DFT results

According to revPBE, rhombohedral O6 Pb2 Sn1 Zr1 (R3m, no. 160) (at a pressure of 7.5 GPa) (remark: doubtful: it includes the strain energy of another functional's geometry) has an enthalpy relative to the Fm-3m phase of -9.32 meV/atom.